DFT results

According to PBEsol, BaSrHf2O6 [Fm-3m] has a calculated density of 8.036 g/cm³, an avg. NN distance r_NN of 2.232 Å, a unit-cell parameter a of 8.244 Å and an average distance from the Hf site to its 6 nearest neighbors of 2.061 Å.